gaseous MgBr⁻, singlet, anion of: magnesium monobromide | ωB97X-D3(BJ) | Mg–Br interatomic distance: 2.554 Å